Calculated properties

* (100)-oriented Cd4MgSe5 surface [I-4, no. 82], slab thickness = 4.8 Å: GGA-PBEsol ionization potential 5.86 eV
* Ag2CdS2Se2Sn [C2, no. 5], neutral S on the Sn site, vs. pure elements, 32 atoms/cell: MACE-MPA-0 (machine-learned potential) formation enthalpy 2.87 eV